{"compound": "Zr2CN", "space_group": "P4/mmm", "method": "DFT (PBE)", "remark": "doubtful: it includes the strain energy of another functional's geometry", "energy relative to the composition-weighted average of ZrN and ZrC in their Fm3̄m forms [meV per atom]": -48.56}